First-principles data

Formula, Space group, Theory, Remark, Result
CaCuSb, No. 194, HSE06 with spin–orbit coupling, -, ni(300 K) 1.1e+18 cm^-3; ni(600 K) 9.1e+18 cm^-3; ni(900 K) 2.5e+19 cm^-3
SrCu2SiSe4, I222, r²SCAN with spin–orbit coupling, "The undoped crystal's own electrons and holes change the coefficient by 10 μV/K or more up to 10¹⁸ per cm³ at 900 K, and the second set's often at heavier doping and lower temperature too. Those values hang on the gap, and on giving electrons and holes the same relaxation time. r2SCAN usually makes a gap too narrow. HSE06 gives these bands a gap of 1.31 eV", ni(300 K) 2.2e+13 cm^-3; ni(600 K) 3.7e+16 cm^-3; ni(900 K) 5.9e+17 cm^-3
La5O2NS4, No. 12, r²SCAN with spin–orbit coupling, -, ni(900 K) 6.9e+15 cm^-3
In2Ga3As3S3, No. 25, r²SCAN with spin–orbit coupling, -, ni(900 K) 1.4e+16 cm^-3
IrAsS4, No. 12, HSE06 with spin–orbit coupling, -, ni(600 K) 9.1e+15 cm^-3; ni(900 K) 4e+17 cm^-3
CsAgCl3, No. 139, r²SCAN with spin–orbit coupling, "The undoped crystal's own electrons and holes change the coefficient by 10 μV/K or more up to 10²¹ per cm³ at 300 K, up to 10²¹ at 600 K and up to 10²¹ at 900 K, and the second set's often at heavier doping and lower temperature too. Those values, of which some even have their sign reversed, hang on the overlap, and on giving electrons and holes the same relaxation time. r2SCAN can close a real gap. HSE06 gives these bands no gap", ni(300 K) 6.5e+20 cm^-3; ni(600 K) 6.8e+20 cm^-3; ni(900 K) 7.4e+20 cm^-3
MgGa2Te4, No. 82, r²SCAN with spin–orbit coupling, -, ni(900 K) 7.9e+15 cm^-3
OsTe2, Pnnm, r²SCAN with spin–orbit coupling, "The undoped crystal's own electrons and holes change the coefficient by 10 μV/K or more up to 10¹⁹ per cm³ at 900 K, and the second set's often at heavier doping and lower temperature too. Those values hang on the gap, and on giving electrons and holes the same relaxation time. r2SCAN usually makes a gap too narrow. HSE06 gives these bands a gap of 1.07 eV", ni(600 K) 5.6e+16 cm^-3; ni(900 K) 1.4e+18 cm^-3
ordered Sr3Sb0.5P1.5, No. 11, HSE06 with spin–orbit coupling, -, ni(900 K) 3.5e+16 cm^-3
AgCu2PSe4, No. 121, HSE06 with spin–orbit coupling, -, ni(600 K) 1.1e+14 cm^-3; ni(900 K) 2e+16 cm^-3
SnGe3Te4, Pmn21, HSE06 with spin–orbit coupling, -, ni(300 K) 3.5e+13 cm^-3; ni(600 K) 8.6e+16 cm^-3; ni(900 K) 1.9e+18 cm^-3
GaAlTe2, P-6m2, r²SCAN with spin–orbit coupling, "The undoped crystal's own electrons and holes change the coefficient by 10 μV/K or more up to 10¹⁸ per cm³ at 900 K, and the second set's often at heavier doping and lower temperature too. Those values hang on the gap, and on giving electrons and holes the same relaxation time. r2SCAN usually makes a gap too narrow. HSE06 gives these bands a gap of 1.10 eV", ni(600 K) 2.6e+16 cm^-3; ni(900 K) 5.8e+17 cm^-3
AgNbTeO6, No. 163, r²SCAN with spin–orbit coupling, "The undoped crystal's own electrons and holes change the coefficient by 10 μV/K or more up to 10¹⁸ per cm³ at 600 K and up to 10¹⁹ at 900 K, and the second set's often at heavier doping and lower temperature too. Those values, of which some even have their sign reversed, hang on the gap, and on giving electrons and holes the same relaxation time. r2SCAN usually makes a gap too narrow. HSE06 gives these bands a gap of 1.99 eV", ni(600 K) 8.1e+16 cm^-3; ni(900 K) 2.5e+18 cm^-3
SbSBr, Pnma, r²SCAN with spin–orbit coupling, -, ni(900 K) 2.3e+15 cm^-3
Sn5SeS4, C2/m, HSE06 with spin–orbit coupling, -, ni(300 K) 1.1e+18 cm^-3; ni(600 K) 1.1e+19 cm^-3; ni(900 K) 3.1e+19 cm^-3
PtSeS, No. 156, HSE06 with spin–orbit coupling, -, ni(300 K) 2.9e+14 cm^-3; ni(600 K) 2.8e+17 cm^-3; ni(900 K) 4e+18 cm^-3
Y6PdBr10, No. 2, r²SCAN with spin–orbit coupling, "The undoped crystal's own electrons and holes change the coefficient by 10 μV/K or more up to 10¹⁹ per cm³ at 600 K and up to 10²⁰ at 900 K, and the second set's often at heavier doping and lower temperature too. Those values, of which some even have their sign reversed, hang on the gap, and on giving electrons and holes the same relaxation time. r2SCAN usually makes a gap too narrow. HSE06 gives these bands a gap of 0.72 eV", ni(300 K) 5.8e+15 cm^-3; ni(600 K) 1.9e+18 cm^-3; ni(900 K) 2e+19 cm^-3
AuInSnSe3, No. 63, r²SCAN with spin–orbit coupling, "The undoped crystal's own electrons and holes change the coefficient by 10 μV/K or more up to 10¹⁹ per cm³ at 600 K and up to 10¹⁹ at 900 K, and the second set's often at heavier doping and lower temperature too. Those values hang on the gap, and on giving electrons and holes the same relaxation time. r2SCAN usually makes a gap too narrow. HSE06 gives these bands a gap of 0.63 eV", ni(300 K) 1.6e+16 cm^-3; ni(600 K) 1.6e+18 cm^-3; ni(900 K) 1e+19 cm^-3
Rb2PtI6, Fm-3m, r²SCAN with spin–orbit coupling, "The undoped crystal's own electrons and holes change the coefficient by 10 μV/K or more up to 10¹⁹ per cm³ at 600 K and up to 10²⁰ at 900 K, and the second set's often at heavier doping and lower temperature too. Those values, of which some even have their sign reversed, hang on the gap, and on giving electrons and holes the same relaxation time. r2SCAN usually makes a gap too narrow. HSE06 gives these bands a gap of 0.91 eV", ni(300 K) 1.4e+16 cm^-3; ni(600 K) 2.1e+18 cm^-3; ni(900 K) 1.5e+19 cm^-3
Cd2ZnO3, No. 44, r²SCAN with spin–orbit coupling, "The undoped crystal's own electrons and holes change the coefficient by 10 μV/K or more up to 10¹⁸ per cm³ at 300 K, up to 10²⁰ at 600 K and up to 10²⁰ at 900 K, and the second set's often at heavier doping and lower temperature too. Those values, of which some even have their sign reversed, hang on the gap, and on giving electrons and holes the same relaxation time. r2SCAN usually makes a gap too narrow. HSE06 gives these bands a gap of 1.25 eV", ni(300 K) 1e+17 cm^-3; ni(600 K) 2.7e+18 cm^-3; ni(900 K) 1.1e+19 cm^-3
MgAl2Si2, No. 164, r²SCAN with spin–orbit coupling, "The undoped crystal's own electrons and holes change the coefficient by 10 μV/K or more up to 10²¹ per cm³ at 300 K, up to 10²¹ at 600 K and up to 10²¹ at 900 K, and the second set's often at heavier doping and lower temperature too. Those values, of which some even have their sign reversed, hang on the overlap, and on giving electrons and holes the same relaxation time. r2SCAN can close a real gap. HSE06 gives these bands no gap", ni(300 K) 4.2e+20 cm^-3; ni(600 K) 4.6e+20 cm^-3; ni(900 K) 5.2e+20 cm^-3
Cd5ZnO6, No. 12, r²SCAN with spin–orbit coupling, "The undoped crystal's own electrons and holes change the coefficient by 10 μV/K or more up to 10¹⁹ per cm³ at 300 K, up to 10²⁰ at 600 K and up to 10²⁰ at 900 K, and the second set's often at heavier doping and lower temperature too. Those values, of which some even have their sign reversed, hang on the gap, and on giving electrons and holes the same relaxation time. r2SCAN usually makes a gap too narrow. HSE06 gives these bands a gap of 1.02 eV", ni(300 K) 4.7e+17 cm^-3; ni(600 K) 8.2e+18 cm^-3; ni(900 K) 2.6e+19 cm^-3
Ba2MgBi2, No. 36, HSE06 with spin–orbit coupling, -, ni(300 K) 2.8e+14 cm^-3; ni(600 K) 1.3e+17 cm^-3; ni(900 K) 1.6e+18 cm^-3
NaSi, No. 15, HSE06 with spin–orbit coupling, -, ni(900 K) 6.8e+15 cm^-3
defect chalcopyrite HgGa2Te4, -, r²SCAN with spin–orbit coupling, "The undoped crystal's own electrons and holes change the coefficient by 10 μV/K or more up to 10¹⁸ per cm³ at 900 K, and the second set's often at heavier doping and lower temperature too. Those values hang on the gap, and on giving electrons and holes the same relaxation time. r2SCAN usually makes a gap too narrow. HSE06 gives these bands a gap of 1.25 eV", ni(600 K) 3.3e+15 cm^-3; ni(900 K) 1.5e+17 cm^-3
Ge2TeS, P21/m, r²SCAN with spin–orbit coupling, "The undoped crystal's own electrons and holes change the coefficient by 10 μV/K or more up to 10¹⁸ per cm³ at 600 K and up to 10¹⁹ at 900 K, and the second set's often at heavier doping and lower temperature too. Those values hang on the gap, and on giving electrons and holes the same relaxation time. r2SCAN usually makes a gap too narrow. HSE06 gives these bands a gap of 0.83 eV", ni(300 K) 1.3e+14 cm^-3; ni(600 K) 1.4e+17 cm^-3; ni(900 K) 2.5e+18 cm^-3
TmBi, Fm-3m, HSE06, -, ni(300 K) 4.1e+20 cm^-3; ni(600 K) 4.2e+20 cm^-3; ni(900 K) 4.5e+20 cm^-3
Cu2ZnSiSe4, No. 121, HSE06 with spin–orbit coupling, -, ni(900 K) 2.3e+15 cm^-3
YNiSb, No. 216, r²SCAN with spin–orbit coupling, "The undoped crystal's own electrons and holes change the coefficient by 10 μV/K or more up to 10¹⁹ per cm³ at 600 K and up to 10²⁰ at 900 K, and the second set's often at heavier doping and lower temperature too. Those values hang on the gap, and on giving electrons and holes the same relaxation time. HSE06 gives these bands a gap of 0.39 eV", ni(300 K) 3.6e+16 cm^-3; ni(600 K) 3.4e+18 cm^-3; ni(900 K) 2.1e+19 cm^-3
Pd2Sb, No. 36, HSE06 with spin–orbit coupling, -, ni(300 K) 1e+21 cm^-3; ni(600 K) 1.1e+21 cm^-3; ni(900 K) 1.2e+21 cm^-3
Ag3NbSe2S2, No. 35, r²SCAN with spin–orbit coupling, -, ni(900 K) 1.1e+16 cm^-3
CdIn4Sb4Se, No. 160, HSE06 with spin–orbit coupling, -, ni(300 K) 8.5e+16 cm^-3; ni(600 K) 7.1e+17 cm^-3; ni(900 K) 2.3e+18 cm^-3